First-principles data

compound  case  functional  remark  result
beta-Ga₂O₃  Oᵢ center, charge 0, on the O site with 3 Ga at 1.84 to 1.94 Å  r2SCAN  such values missed their lab check  O 1s initial-state CLS (binding-energy scale, perfect-crystal reference) of one atom at a distance of 0.0 Å from the defect centre 0.86 eV; O 1s initial-state CLS (binding-energy scale, perfect-crystal reference) of one atom at a distance of 1.4 Å from the defect centre 1.73 eV; oxygen 1s initial-state core-level shift (CLS) in binding energy with respect to the pristine crystal, for the one atom with the lower value among 2 inequivalent types 2.5 Å from the center of the defect -0.30 eV; O 1s BE shift vs. defect-free bulk in the initial-state approximation (single atom 2.5 Å from the defect centre, higher-valued of 2 environments at this distance) -0.21 eV; O 1s initial-state CLS (binding-energy scale, perfect-crystal reference) of one atom at a distance of 2.6 Å from the defect centre -0.15 eV; O 1s initial-state CLS (binding-energy scale, perfect-crystal reference) of one atom at a distance of 2.9 Å from the defect centre 0.25 eV
isolated Mn⁰–Ba⁰ atom pair  lowest electronic state found, relative to the separate atoms  scalar-relativistic Hartree-Fock  not checked against measurements  interatomic potential energy U(r) at r = 0.3 Å 8606.8 eV; interatomic potential energy U(r) at r = 0.35 Å 5820.1 eV; interatomic potential energy U(r) at r = 0.4 Å 4090.3 eV; interatomic potential energy U(r) at r = 0.45 Å 2926.9 eV; interatomic potential energy U(r) at r = 0.5 Å 2092.8 eV; interatomic potential energy U(r) at r = 0.6 Å 1132.2 eV
amorphous InGaZnO4 of low density (5.53 g/cm³)  O atom (bonded to 2 In and 2 Ga; 3.20 Å from the defect) at interstitial H (charge -1; as H on metal; nearest metals Zn at 1.7 Å, Ga at 1.8 Å, Zn at 2.2 Å, Ga at 2.9 Å and Ga at 3.1 Å)  r2SCAN  such values missed their lab check; a learned potential made the glass; usually not the lowest form at this charge  ¹⁷O C_Q 2.92 MHz; quadrupole asymmetry parameter η 0.53
the gas-phase ion-pair formation e⁻ + ZrCl3(StBu) → ZrCl2(StBu)⁺ + Cl⁻ + e⁻  -  PBE0-D3(BJ)//ωB97X-D3(BJ)  not checked against measurements  thermochemical onset at 0 K 7.97 eV
isolated Fe⁰–Lu⁰ atom pair  lowest electronic state found, relative to the separate atoms  scalar-relativistic r²SCAN  not checked against measurements  interatomic potential energy U(r) at r = 1.3 Å 21.87 eV; interatomic potential energy U(r) at r = 1.4 Å 11.69 eV; interatomic potential energy U(r) at r = 1.5 Å 5.859 eV; interatomic potential energy U(r) at r = 1.6 Å 2.692 eV; interatomic potential energy U(r) at r = 1.8 Å -0.626 eV; interatomic potential energy U(r) at r = 2 Å -1.387 eV
dissociative attachment process e + InF₂(OH) → F⁻ + InF(OH) in the gas phase  -  r²SCAN-D4//ωB97X-D3(BJ)  not checked against measurements  thermochemical onset at 0 K 1.08 eV
the gas-phase reaction SiF3Br → SiF3 + Br  -  a collision-limit estimate on r²SCAN-D4//PBE0-D3(BJ)  not checked against measurements  upper-bound log10 k(p→∞) at 200 °C, with k in s⁻¹ -27.7; upper-bound log10 k(p→∞) at 300 °C, with k in s⁻¹ -19.9; upper-bound log10 k(p→∞) at 400 °C, with k in s⁻¹ -14.5
gas-phase dissociation SnCl2(py)⁻ → SnCl(py)⁻ + Cl  py: pyridine  ωB97M-V//ωB97X-D3(BJ)  not checked against measurements; a ground state's spin is unsure; spin-contaminated  ΔE_diss(0 K) 4.30 eV
the gas-phase dissociative ionization e⁻ + FCO → CF⁺ + O + 2 e⁻  -  ωB97M-V//ωB97X-D3(BJ)  not checked against measurements  thermochemical onset at 0 K 15.96 eV
splitting of chemisorbed SiH₂Cl into adsorbed SiH₂ and a chlorine adatom on Si-terminated C54-type TiSi₂(111)  -  r²SCAN+rVV10//rev-vdW-DF2  not checked against measurements  energy of reaction with all species adsorbed separately -0.04 eV
the reaction CH3CH(CH2)NC(CH3)NC(CH2)CH2* → CH3C(N)NC(CH2)CH2* + CH3CHCH2* on Cu(111)  -  harmonic transition-state theory on RPBE//rev-vdW-DF2  -  lg(k_fwd/s⁻¹) at 200 °C -0.9; lg(k_fwd/s⁻¹) at 300 °C 1.6; lg(k_fwd/s⁻¹) at 400 °C 3.5; log10 kb (s⁻¹ per site, unit coverages) at 300 °C 1.7
gas-phase reaction Ba(dmamp)2 → Ba(dmamp) + dmamp  dmamp: 1-dimethylamino-2-methyl-2-propoxo  a collision-limit estimate on r²SCAN-D4//PBE0-D3(BJ)  not checked against measurements  upper-bound log10 k(p→∞) at 200 °C, with k in s⁻¹ -21.4; upper-bound log10 k(p→∞) at 300 °C, with k in s⁻¹ -13.9; upper-bound log10 k(p→∞) at 400 °C, with k in s⁻¹ -8.6
cubic diamond (C)  Ag_C center, neutral, 3 unpaired electrons, 1e20 defects/cm³  PBEsol (partly with r²SCAN force constants) + T-matrix and Boltzmann transport  the same calculation in r2SCAN missed its lab check; leaves out scattering by the defect's spin or reorientation; from a small supercell, whose images affect the defect strongly  LTC at 300 K with the defect modelled solely by its mass difference ΔM 539 W m-1 K-1; κL (300 K, defect IFC perturbation only) 823 W m-1 K-1
La_Hf–V_O complex at the 180° (010) domain wall in orthorhombic Pca2_1 Hf₀.₅Zr₀.₅O₂  with the tetragonal pattern kept and the polar layers in register, cations ordered in planes that alternate along c, charge +1, defect at (0, 0, 0) and (-0.25, -0.25, -0.25) of the non-polar parent's cell, 3-fold O site, one defect per 53 Å² of wall  r²SCAN on r²SCAN+rVV10 geometries  not checked against measurements; the defect's form is only metastable; uncorrected for its images' field, which can attract the wall; the defect changes its form as the wall passes  abs(ΔE) between the two domains 0.291 eV
β-Si₃N₄  Hf_Si center  HSE06  spin-orbit coupling matters here, and is left out; less sure for a partly filled d or f shell; the host's gap may be too narrow  E(0/-) - E_VBM 4.73 eV; E_CBM - E(0/-) 1.04 eV; E(-/2-) - E_VBM 5.01 eV; E_CBM - E(-/2-) 0.76 eV
a-In-Zn-O (cation ratio In:Zn = 2:1)  O atom (bonded to 4 In at 2.18 to 2.30 Å), defect-free, quenched sample 1  r2SCAN  such values missed their lab check; a learned potential made the glass  ¹⁷O C_Q -1.83 MHz; quadrupole asymmetry parameter η 0.06